Simulation summary

1. amorphous InGaZnO4 of low density (5.24 g/cm³), In atom (bonded to 5 O and 1 H; to 6 O without the defect; 2.25 Å from the defect) at an O vacancy holding two H (charge 0; as two H on metals; the missing O was bonded to 2 In and 1 Ga; nearest metals Ga at 1.8 Å, In at 2.3 Å, In at 2.4 Å, Ga at 3.2 Å and Ga at 3.4 Å): LAK on r²SCAN geometries (remark: such values missed their lab check, which had only other elements; a learned potential made the glass) ¹¹⁵In NQCC (C_Q) -128 MHz
2. amorphous In-Zn-O with In:Zn = 1:1, In atom (bonded to 5 O; 2.73 Å from the defect) at interstitial H (charge -1; as a hydroxyl; nearest metals In at 2.6 Å, In at 2.6 Å, Zn at 2.7 Å, In at 2.7 Å and Zn at 2.7 Å): HSE06 on r²SCAN geometries (remark: such values missed their lab check, which had only other elements; a learned potential made the glass; the structure isn't a minimum in HSE06; it may ionize in a larger cell; metals trap two of the electrons, and in HSE06 such forms are almost never as stable as charge +1; includes a lasting rearrangement of the glass) ¹¹⁵In NQCC (C_Q) 392 MHz